Crystal & Space group & Method & Remark & Average DOS within approximately ±0.2 eV of the Fermi level [states/eV per atom] \\
\hline
Au4Zn2Al & I4/mmm & AM05 & doubtful: it relaxed to a cell whose proportions differ from the given one's by over 8% & 0.289 \\